Computed values

[B3LYP-D4/C-PCM with no outer waters] In(C5H7O2)(OH)(H2O)3⁺ (aq), octahedral, singlet, ligand bound by 2 carbonyl O; ligand, in any protonation state: acetylacetonate: highest harmonic vibrational frequency = 3811 cm⁻¹
[B3LYP-D4/C-PCM with no outer waters] aqueous NCS⁻ ion, singlet; ligand, in any protonation state: thiocyanate: highest harmonic vibrational frequency = 2113 cm⁻¹
[B3LYP-D4/C-PCM with no outer waters] [Mg(C6H4O2)(H2O)4] dissolved in water, octahedral, singlet, ligand bound by 2 phenolic O; ligand, in any protonation state: catecholate: highest harmonic vibrational frequency = 3846 cm⁻¹
[B3LYP-D4/C-PCM with no outer waters] [Co(C2H3O2)(H2O)5]2+ in water, octahedral, singlet, ligand bound by 1 carboxyl O; ligand, in any protonation state: acetate: highest harmonic vibrational frequency = 3768 cm⁻¹